DFT results

crystal, symmetry, system, functional, result, expt.
Sc3Ge2S, Immm, -, DFT-r2SCAN, magnetic moment 0.0 Bohr magnetons per atom, -
orthorhombic BaAu2SiSe4, #20, -, DFT-HSE06, calculated min. direct gap 1.91 eV, -
orthorhombic Zr3Mn4Ge4, #71, -, "r²SCAN, from the optical spectrum", intraband plasma frequency 1.78 eV, -
orthorhombic KTlPb, #74, -, DFT-r2SCAN, heat of formation -0.2 eV atom⁻¹, -
(1-11)-oriented triclinic Ti4Ir3 surface, #2, -, DFT-r2SCAN, surface energy γ 2.1 J m⁻², -
Sb2TeBr, R-3m, (0001) surface, r²SCAN+rVV10, ionization potential (IP) 5.3 eV, -
cubic KSr3Nb4O12, #229, -, DFT-r2SCAN, spin polarization of the current (negative for minority spin) 0.00 %; minimum plasma frequency over all directions 4.31 eV; max. eigenvalue of the ωp tensor 4.31 eV; ρλ product 17.4 10⁻¹⁶ Ω m²; ρ × λ (best axis) 17.4 10⁻¹⁶ Ω m²; worst-axis ρλ product 17.4 10⁻¹⁶ Ω m², -
orthorhombic Y3BiO7, #63, -, DFT-HSE06, calculated band-gap energy 3.1 eV, -
monoclinic CsSrSiO3(OH), #4, (10-1) face, DFT-r2SCAN, surface energy γ 0.1 J m⁻², -
tetragonal Pd4Sn, #87, -, DFT-r2SCAN, magnetic moment 0.0 Bohr magnetons per atom, -
rhombohedral KInO2, #166, -, r²SCANh, average volume per atom 14 A^3/atom, -
Dy3Pd2Ga9, Immm, -, "r²SCAN, with independent particles", k_film(193 nm) 2.37; film refractive index at 193 nm 1.24, -
9R-barium germanate, -, "temperature: 300, mass of: Ge, mass: 28.1", "Boltzmann equation in r²SCAN, with Ge's mass set to 28.1", "share of κ_lat due to interband phonon tunnelling at room temperature (r2SCAN, Boltzmann equation, mass substitution on one element) 8.90 %; 4-phonon to total scattering rate ratio τ_4ph⁻¹/τ_tot⁻¹ for heat-carrying modes with one element's mass rescaled (phonon BTE, r2SCAN, 300 K) 6.5 %; mean free path above which phonons carry half of the heat at room temperature (Boltzmann transport equation, r²SCAN, altered mass for one element) 29.4 nm; lattice thermal conductivity along the a axis at room temperature from the Boltzmann transport equation in r2SCAN with the atomic mass of one element changed 4.99 W/(m·K); r2SCAN lattice thermal conductivity κ_lat in the b direction at room temperature from the Boltzmann transport equation with one element's mass altered 4.99 W/(m·K); c-axis lattice thermal conductivity at room temperature from the Boltzmann transport equation in r2SCAN with the atomic mass of one element altered 7.14 W/(m·K)", -
monoclinic HfVO4, #12, -, Boltzmann equation in r²SCAN+U, "proportion of κ_lat due to intermode phonon tunnelling at room temperature (Boltzmann transport, r²SCAN+U) 4.35 %; average frequency-normalised phonon broadening at room temperature from r2SCAN+U Boltzmann transport calculations 2.28 %", -
monoclinic aluminum telluride, #9, -, DD-r²SCANH with spin-orbit coupling, calculated band-gap energy 2.3 eV, Al2Te3 (phase not stated): band gap 2.5 eV
monoclinic OsPS, #14, -, DFT-r2SCAN, D_calc 9.23 g/cc; formation energy ΔEcp relative to the most competing phases 75 meV per atom; cohesive energy per atom 5.36 eV atom⁻¹, "density 9.24 g/cm³ (arsenopyrite type, 298 K, X-ray density)"